{"formula": "Ga1 In2 P2 Sb1", "sg": "No. 44", "case": "Pb-for-Ga substitution (PbGa), 1 in 5", "xc": "r²SCAN+rVV10", "calculated largest energy gap near the Fermi level [eV]": 0.430, "calculated energy gap between occupied and unoccupied states [eV]": 0.000}
{"formula": "YCuW2O8", "sg": "P2/c", "case": "Ni substituting for Cu, 1 in 4", "xc": "HSE", "calculated largest energy gap near the Fermi level [eV]": 0.943, "calculated energy gap between occupied and unoccupied states [eV]": 0.856, "net spin magnetic moment per cell [Bohr magnetons]": 1, "highest spin magnetic moment among all atomic sites [Bohr magnetons]": 1.027}
{"formula": "Zr2TiSn2Se10", "sg": "P3m1", "xc": "HISS", "calculated largest energy gap near the Fermi level [eV]": 1.088, "calculated energy gap between occupied and unoccupied states [eV]": 1.088}
{"formula": "cubic strontium titanate", "case": "Mn-for-Ti substitution (MnTi), 1 in 8", "xc": "HSE", "calculated largest energy gap near the Fermi level [eV]": 2.701, "calculated energy gap between occupied and unoccupied states [eV]": 2.701, "net spin magnetic moment per cell [Bohr magnetons]": 3, "highest spin magnetic moment among all atomic sites [Bohr magnetons]": 2.883, "observed": "undoped SrTiO3 (cubic perovskite, Pm-3m): band gap 3.2 eV"}